Simulation summary

(100)-oriented CsRbAg$_2$PdTe$_3$ surface (space group Pbcm) by RPBE => RPBE molecular adsorption energy of O$_2$ -0.47 eV